{"formula": "tetragonal Sr2NiCuN", "sg": "P4/mmm, No. 123", "xc": "r2SCAN", "resistivity × MFP, worst axis [×10⁻¹⁶ Ω m²]": 30.5, "degree of transport spin polarisation [%]": -25}
{"formula": "orthorhombic Rh3BiTe", "sg": "Pmc2_1, No. 26", "xc": "r2SCAN", "resistivity × MFP, worst axis [×10⁻¹⁶ Ω m²]": 49.3}
{"formula": "orthorhombic SrBi5", "sg": "Cmmm, No. 65", "xc": "r2SCAN+rVV10", "resistivity × MFP, worst axis [×10⁻¹⁶ Ω m²]": 17.7}
{"formula": "monoclinic AuIn6Bi2", "sg": "P2/m, No. 10", "xc": "r2SCAN+rVV10", "resistivity × MFP, worst axis [×10⁻¹⁶ Ω m²]": 30.5}
{"formula": "tetragonal Ti3CrRh2", "sg": "P4/mmm, No. 123", "xc": "r2SCAN", "resistivity × MFP, worst axis [×10⁻¹⁶ Ω m²]": 24.0, "degree of transport spin polarisation [%]": -9}
{"formula": "Pt5HgP", "sg": "P4/mmm", "xc": "r2SCAN", "resistivity × MFP, worst axis [×10⁻¹⁶ Ω m²]": 17.0}
{"formula": "tetragonal TmCoGa5", "sg": "P4/mmm, No. 123", "xc": "r2SCAN", "resistivity × MFP, worst axis [×10⁻¹⁶ Ω m²]": 26.7}
{"formula": "monoclinic TiNb3Mn8", "sg": "Cm, No. 8", "xc": "r2SCAN", "resistivity × MFP, worst axis [×10⁻¹⁶ Ω m²]": 42.1, "degree of transport spin polarisation [%]": 17}
{"formula": "HfFeIr", "sg": "Imma", "xc": "r2SCAN", "resistivity × MFP, worst axis [×10⁻¹⁶ Ω m²]": 18.3, "degree of transport spin polarisation [%]": -3}
{"formula": "tetragonal Pd9AuSb2", "sg": "P4/mmm, No. 123", "xc": "r2SCAN", "resistivity × MFP, worst axis [×10⁻¹⁶ Ω m²]": 29.9}
{"formula": "Ti2RhPtCu2Al2", "sg": "P-4m2", "xc": "r2SCAN", "resistivity × MFP, worst axis [×10⁻¹⁶ Ω m²]": 15.7}
{"formula": "monoclinic Ba2ZnInN", "sg": "P2_1/m, No. 11", "xc": "r2SCAN+rVV10", "resistivity × MFP, worst axis [×10⁻¹⁶ Ω m²]": 93.7}